Computed values

Task: estimate the r2SCAN+U+rVV10 result for Mn2Si4O11 (P-1).
Answer: incompressibility 66 GPa

Task: estimate the DFT (r2SCAN) result for CaGd₃Y₄N₈ (I4/mmm).
Answer: incompressibility 155 GPa

Q: What does r2SCAN+rVV10 give for Ca₄Mg₂Sb₂S₃ (P-3m1)?
A: The incompressibility is 52 GPa.

Task: estimate the DFT (r2SCAN) result for Ba4ZrSe6 (R-3c).
Answer: incompressibility 41 GPa

Task: estimate the DFT (r2SCAN) result for Ba2Rh2Cu4P5 (I4/mmm).
Answer: incompressibility 85 GPa

Task: estimate the r2SCAN+rVV10 result for CdZnIn₄Se₄S₄ (P-4).
Answer: incompressibility 37 GPa

Task: estimate the DFT (r2SCAN) result for Na2Li2Zn3S5 (R3m).
Answer: incompressibility 49 GPa

Task: estimate the DFT (r2SCAN) result for MnIr₂Al₄ (Immm).
Answer: incompressibility 170 GPa